Computed values

Compound & Space group & System & Functional & Remark & Structural energy difference relative to the Fmmm form [meV atom⁻¹] \\
\hline
CuGe2 & I4/mcm & started as I4/mcm & AM05 & doubtful: it includes the strain energy of another functional's geometry & 2.62 \\